First-principles data

Pd5Fe2(001) surface [No. 15], film 10.5 angstroms in thickness | hybrid DFT (HSE06) | electronic density of states near the Fermi level (within about 0.2 eV) 0.380 states/eV per atom | near-EF spin polarization -39.51 %
Cu8Fe(001) surface [No. 139], film 7.1 angstroms in thickness | vdW-DF2 (remark: not the ground state) | net spin moment 0.32 μB per atom
K2MoCl4Br2 [C2/m] | DFT (r2SCAN) | formation energy from the elements -1.60 eV/atom
Heusler Co2FeGe [No. 225], Pb replacing Ge, 25% Pb-doped | DFT-PBEsol | electronic density of states near the Fermi level (within about 0.4 eV) 1.103 states/eV per atom | near-EF spin polarization -64.70 % | net μ_spin per cell 21.08 μ_B | maximum local spin moment 2.778 μ_B
RbCl2F [Cm] | PET-MAD-S 1.6 (machine-learned potential) | lowest optical phonon frequency at Γ (imaginary shown as negative) 54.66 1/cm
HfScSb [No. 129] | optB88-vdW | electronic density of states near the Fermi level (within about 0.4 eV) 0.831 states/eV per atom
Ni4Co2La3 [No. 12] | PBEsol+DMFT | largest local d moment surviving at long times in the paramagnet 0.443 μ_B | max. instantaneous d moment 1.503 μ_B | quasiparticle mass enhancement 1.582
PdSeI2 [No. 2] | DFT-PBEsol | lattice parameter a 4.074 Å | unit-cell parameter b 6.854 Å | unit-cell parameter c 8.849 Å | theoretical density 6.471 g/cm^3 | average nearest-neighbor distance ⟨dNN⟩ 2.552 Å | minimum distance between any two atoms 2.439 Å
Au2Al [Fm-3m], (110) surface, 12.7 Å film | r2SCAN+SOC | theoretical energy band gap 0.00 eV; vs experiment: bulk Au2Al (phase not stated): band gap 0 eV (metallic, no gap)
AlPt2Ti, slab model of the (110) surface, thickness ~8 Å, Sn replacing the outermost Al atoms | HSE12s | work function 4.40 eV
CoIr2Sc3(10-10) surface [No. 164], film 7.7 angstroms in thickness | HISS | net spin moment 0.22 μB per atom
Ta2TiGe3Si3(001) surface [No. 5], film 6.7 angstroms in thickness | DFT (r2SCAN) | specific surface energy 2.23 J/m2
Au2PdMg4(0001) surface [No. 166], film 21.9 angstroms in thickness | SOGGA | theoretical energy band gap 0.00 eV
CdZnBa2O2S2 [No. 8] | BLYP | average electron effective mass 0.26 m_e
CoRu2(0001) surface [No. 164], film 12.6 angstroms in thickness | optB88-vdW (remark: doubtful: it includes the strain energy of another functional's geometry) | specific surface energy 2.64 J/m2
In4P3As(11-20) surface [No. 156], film 10.5 angstroms in thickness | HISS (remark: doubtful: it includes the strain energy of another functional's geometry) | specific surface energy 0.64 J/m2